Computed values

DD-PBE0 on HSE06 geometries gives the vacancy–zirconium complex (V(N)–Zr(Al)) in AlN (charge +1, spin 1/2, about Cs symmetry, nucleus: Zr with 4 N at 2.04 to 2.79 Å, part of the defect and with the most spin) (remark: hardly checked against measurements for such a metal; the orbital term is left out, and may be large; the isotropic part lacks core polarization) an anisotropic component (A∥ − A_iso)/2 of the ⁹¹Zr hyperfine tensor of 17.0 MHz.
BEEF-vdW on rev-vdW-DF2 geometries gives an ordered monolayer of the alkyne C6H10 (R-C≡CH → RCC* + ½ H2, R = butyl) on (111) face of bare gold (3.92 × 10¹⁴ molecules/cm², 2 per cell) (remark: not checked against measurements; without the herringbone reconstruction) a monolayer formation energy per molecule from the uncoated substrate and the vapor (negative values favorable) of 0.43 eV and a work function of the surface without the monolayer of 5.39 eV.